Calculated properties

Calculations on the (112) surface of Nb2V4O9 (space group Cc) with r2SCAN meta-GGA yield a surface energy of 1.44 J/m2.
With r²SCAN+rVV10, we obtain for Y2FeS4 (space group P-1) an enthalpy of formation of -1.85 eV/atom.
Calculations on tetragonal Tl₂Cu₄Co₂S₅ (space group I4/mmm, tetragonal) with r2SCAN meta-GGA yield a volume of 18.0 Å³/atom.
With r²SCAN+U, we obtain for monoclinic K₃Li₂Ti₂F₁₁ (space group C2/m, monoclinic) an enthalpy of formation of -3.42 eV/atom.
With r2SCAN meta-GGA, we obtain for orthorhombic Sc₂GaB₂ (space group Pmmm, orthorhombic) a volume of 13.4 Å³/atom.
Calculations on monoclinic MoO (space group P2₁/m, monoclinic) with r2SCAN meta-GGA yield an enthalpy of formation of -1.48 eV/atom.
With r2SCAN meta-GGA, we obtain for cubic NaMg₂ (space group Fd-3m, cubic) a magnetic moment per atom of 0.00 μB per atom.
Calculations on hexagonal FePd₂Sb₂ (space group P-6m2, hexagonal) with r2SCAN meta-GGA yield a volume of 18.4 Å³/atom.
Calculations on a (01-12) slab of trigonal La₃RhSe₂ (space group P-3m1, trigonal) with r2SCAN meta-GGA yield a surface energy of 0.63 J/m2.
Calculations on ferroelectric LiTaO₃ (space group R3c, rhombohedral) with r2SCAN meta-GGA yield a shear modulus of elasticity of 93 GPa and an E of 226 GPa. When it is measured, the shear modulus is 92.02 GPa (trigonal, 298 K, Hill average of single-crystal elastic constants) and the Young's modulus is 200 GPa (approximate value).
With r2SCAN meta-GGA, we obtain for orthorhombic ZrRu₂O₆ (space group Pbcn, orthorhombic) a magnetic moment per atom of 0.00 μB per atom.
With r2SCAN meta-GGA, we obtain for InF3 (space group R-3c) a ρ_calc of 4.83 g/cm^3, an energy relative to competing phases of -920 meV atom⁻¹ and an atomisation energy per atom of 4.04 eV/atom. Experiment gives it a density of 4.39 g/cm³ (hexagonal, 298 K) and a cohesive energy of 4.31 eV per atom (heats of formation).